Calculated properties

gaseous GaEtCl2⁻, doublet, anion of: dichloro(ethyl)gallium
functional: ωB97X-D3(BJ)
Hirshfeld charge on the Ga atom: 0.12 e
Hirshfeld charge on the ethyl ligand: -0.31 e
Hirshfeld charge on each Cl atom: -0.40 e
Hirshfeld spin population on the Ga atom: 0.70
Hirshfeld spin population on the ethyl ligand: 0.15
Hirshfeld spin population on each Cl atom: 0.08

gaseous Ga(NEt2)2, name: bis(diethylamido)gallium
functional: ωB97X-D3(BJ)
Hirshfeld charge on the Ga atom: 0.32 e
Hirshfeld charge on each diethylamido ligand: -0.16 e
Hirshfeld spin population on the Ga atom: 0.64
Hirshfeld spin population on each diethylamido ligand: 0.18

gaseous GaCl2(dmp), name: dichloro(3-dimethylaminopropyl)gallium
functional: ωB97X-D3(BJ)
Hirshfeld charge on the Ga atom: 0.40 e
Hirshfeld charge on each Cl atom: -0.27 e
Hirshfeld charge on the 3-dimethylaminopropyl ligand: 0.16 e

gaseous GaMe2(hfac)⁻, doublet, anion of: (hexafluoroacetylacetonato)dimethylgallium
functional: ωB97X-D3(BJ)
Hirshfeld charge on the Ga atom: 0.53 e
Hirshfeld charge on each methyl ligand: -0.25 e
Hirshfeld charge on the hexafluoroacetylacetonato ligand: -1.03 e
Hirshfeld spin population on the Ga atom: 0.01
Hirshfeld spin population on each methyl ligand: 0
Hirshfeld spin population on the hexafluoroacetylacetonato ligand: 0.98